Calculated properties

HSE gives TaWIrPt₅ (Amm2) an enthalpy of formation of -0.54 eV/atom.
GGA-PBEsol gives IrAl₈ (I4/mmm) an enthalpy of formation of -0.21 eV/atom.